DFT results

Calculations on Sc2MgN (R-3m) with r2SCAN yield a computed E$_{gap}$ of 0.00 eV.